Computed values

When Ge<sub>3</sub>Te<sub>4</sub> in R-3m is calculated with r2SCAN+rVV10 (remark: doubtful), the density of states within about 0.2 eV of the Fermi level is 0.493 states/eV per atom.

We ran r2SCAN+rVV10 on Pb<sub>2</sub>Te<sub>3</sub> in R-3m and found that its volume is 33 Å³ per atom.

When HfSnGe2O8 in Cmmm is calculated with PBEsol, the static permittivity is 17.

We ran LDA on LaCuO<sub>3</sub> in Ama2 and found that its hole mass (harmonic mean over directions) is 2.727 m_e.

We ran BLYP on ordered Ba<sub>0.5</sub>Sr<sub>0.5</sub>F in R-3m and found that its volume is 30 Å³ per atom.

When Fr2NbSeCl5 in I4mm (-1.5% uniaxial strain along [001]) is calculated with r2SCAN, the static permittivity is 6.

We ran PBEsol on TaO<sub>2</sub> in P4<sub>2</sub>/mnm (in the unit cell of VO<sub>2</sub>) and found that its density of states within about 0.2 eV of the Fermi level is 0.405 states/eV per atom.

When Ge4SSeTe2 in No. 160 (external pressure of 3 GPa) is calculated with HISS, the calculated band gap is 0.5 eV.

When Cu<sub>3</sub>PtGa<sub>4</sub> in P4/mmm (in the unit cell of Ir<sub>3</sub>PtGa<sub>4</sub>) is calculated with optB88-vdW, the density of states within about 0.2 eV of the Fermi level is 0.360 states/eV per atom.

We ran PBEsol+DMFT on NiO in P4<sub>2</sub>/mmc and found that its largest lasting moment of a d shell in the paramagnet is 1.803 μB and its largest instantaneous moment of a d shell is 1.859 μB.

We ran PBEsol on Zr<sub>2</sub>N in I4<sub>1</sub>/amd and found that its lowest optical phonon at the zone centre (negative if imaginary) is 162.8 cm⁻¹.

We ran PBEsol on NiIr<sub>2</sub> in P-3m1 and found that its bulk modulus is 333 GPa.

When NaNb<sub>3</sub>O<sub>8</sub> in C2/c is calculated with PBEsol, the highest zone-centre vibration of the computed cell is 882.6 cm⁻¹.

We ran MACE-MPA-0 (machine-learned potential) on Na<sub>2</sub>TlInBr<sub>4</sub> in P2/m (under uniaxial strain of -1.5% in the [100] direction) and found that its lowest optical phonon at the zone centre (negative if imaginary) is 26.20 cm⁻¹.

When PdCu<sub>4</sub>Sb in F-43m (under 4 GPa) is calculated with r2SCAN+rVV10, the volume is 13 Å³ per atom.

We ran LDA on TiMoSe<sub>4</sub> in P-6m2 and found that its lowest optical phonon at the zone centre (negative if imaginary) is 23.80 cm⁻¹.

We ran r2SCAN on ordered MgS<sub>0.2</sub>Se<sub>0.8</sub> in Immm (+3.6% uniaxial deformation along [010], cell otherwise fixed) and found that its energy relative to the unstrained cell is 8.913 meV/atom and its uniaxial stress, positive in tension is 3.779 GPa.

When CaTiPt<sub>2</sub>Ga in I-4m2 is calculated with PET-MAD-S 1.6 (machine-learned potential) (remark: without LO-TO splitting), the top optical phonon is 267 cm⁻¹.

When BaY<sub>2</sub>O<sub>3</sub> in C2/m is calculated with PBEsol, the density of states within about 0.4 eV of the Fermi level is 0.356 states/eV per atom, the shear modulus (Hill average) is 77.44 GPa, the Young's modulus (Hill average) is 190.1 GPa, the highest zone-centre vibration of the computed cell is 374.3 cm⁻¹, the Poisson's ratio (Hill average) is 0.228 and the longitudinal speed of sound in a polycrystal is 5.794 km/s.

When GaB<sub>2</sub>N<sub>2</sub>P in I-4m2 ((001) plane strained biaxially by +2.4%) is calculated with PET-OMat-S (machine-learned potential) (remark: without LO-TO splitting), the top optical phonon is 859 cm⁻¹.

We ran LDA on YIrRh<sub>2</sub>C in P4/mmm (remark: doubtful: it includes the strain energy of another functional's geometry) and found that its energy of formation is -0.4 eV per atom.

When wurtzite ZnTe in P63mc is calculated with PBEsol, the highest zone-centre vibration of the computed cell is 182.7 cm⁻¹.

We ran r2SCAN on Cs2MgPbTe4 in I-42m, no. 121 and found that its energy of formation is -0.9 eV per atom.

We ran PET-OMat-S (machine-learned potential) on Sr<sub>2</sub>Cu<sub>2</sub>InSi in P4mm (remark: without LO-TO splitting) and found that its top optical phonon is 254 cm⁻¹.